Calculated properties

At the r²SCAN+rVV10 level, the (21-2) surface of BaSrC3 (P21/m) (remark: may be polar) shows a surface energy σ of 0.9 J m⁻².
According to DFT (r2SCAN), the Mn2Fe7Si3(10-2) surface (P2_1/m, no. 11) has a surface energy σ of 1.9 J m⁻².
According to r²SCAN+rVV10, the MgCd3Te4(110) surface (P-43m, no. 215) has a surface energy σ of 0.4 J m⁻².
According to DFT (r2SCAN), the (110) surface of MnPd15S16 (I-4) has a surface energy σ of 0.9 J m⁻².
At the r²SCAN+rVV10 level, the Al5As3Se3(110) surface (Pmc2_1, no. 26) shows a surface energy σ of 0.7 J m⁻².
According to DFT (r2SCAN), the MgZrAs2(10-10) surface (P-3m1, no. 164) has a surface energy σ of 1.0 J m⁻².
At the r²SCAN+rVV10 level, the PbLaS(001) surface (Pmmn, no. 59) (remark: perhaps lowered by a distortion) shows a surface energy σ of 0.8 J m⁻².
According to DFT (r2SCAN), the GaRe2O6(20-21) surface (P-31m, no. 162) has a surface energy σ of 0.8 J m⁻².
According to r²SCAN+rVV10, the (010) surface of TaRhTe2 (Pmna) has a surface energy σ of 0.2 J m⁻².
According to DFT (r2SCAN), the Cu2InBS4(101) surface (I-4, no. 82) has a surface energy σ of 0.4 J m⁻².
According to r²SCAN+rVV10, the (121) surface of SnGe4 (I41/a) has a surface energy σ of 1.2 J m⁻².
According to DFT (r2SCAN), the Hf2NiRuSb2(100) surface (I-42d, no. 122) (non-spin-polarized) has a surface energy σ of 1.9 J m⁻².